Q: What does DFT-LDA give for LiLaNb2O7 (#119)?
A: The E_f is -3.21 eV atom⁻¹.

Q: What does DFT (PBEsol) give for B4 MgO (+2.25% biaxial strain in the (0001) plane) (remark: doubtful: it relaxed to a cell whose proportions differ from the given one's by over 8%)?
A: The lowest optical-branch frequency at the BZ center (negative for an imaginary mode) is 257.6 cm⁻¹, the ⟨ε_∞⟩ is 3.031, the orientationally averaged refractive index in the long-wavelength limit is 1.741 and the signed birefringence (n_ε − n_ω) is 0.037.
When unstrained MgO (Fm-3m) is measured, the electronic permittivity is 2.95 (square of refractive index) and the refractive index is 1.74 (mean index).

Q: What does PW91 give for Mo5Ge3 (#140) (remark: doubtful: the average over energy may be far from the value at the Fermi level itself, and can even change the other way)?
A: The density of states N(E) averaged over approximately E_F ± 0.4 eV is 0.681 states/eV per atom.

Q: What does HSEsol give for KPbBr3 (#221) (at 2 GPa)?
A: The theoretical direct band gap is 1.807 eV.